tetragonal barium ferroniobate (No. 123), -0.75% (001) biaxial strain | PBEsol | strain perpendicular to the (001) plane 0.786 %